DFT results

formula; case; functional; remark; result
AB-type thermal ALD process (A = TiCl4, B = Si2H6) for TiSi2 on Si-terminated TiSi2(111) in the C54 structure; doses: 10 Pa for 2 s then 100 Pa for 10 s, with 5 s purges; a mean-field microkinetic model on optB88-vdW//rev-vdW-DF2 (worse than guessing on published processes); "this model missed its lab check; some by-products' volatility is assumed; saturation is unsure, as dense layers rebuild the surface; no growth of TiSi2; that may be false, as this functional puts deposition too far uphill"; "net Si growth per cycle (400 °C) 0.00 atoms/nm²; net Ti growth per cycle (400 °C) 0.00 atoms/nm²"
thermal ALD of TaSi2 on Si-terminated TaSi2(10-12) using Ta(N(CH3)2)5 followed by SiH2I2; doses: 10 Pa for 2 s then 100 Pa for 10 s, with 5 s purges; a mean-field microkinetic model on RPBE//rev-vdW-DF2 (worse than guessing on published processes); "this model missed its lab check; the model has no sink for the precursor's carbon, so any that stays limits growth; saturation is unsure, as dense layers rebuild the surface; no growth of TaSi2; that may be false, as this functional puts deposition too far uphill"; "net Si growth per cycle (400 °C) 0.00 atoms/nm²; net Ta growth per cycle (400 °C) 0.00 atoms/nm²"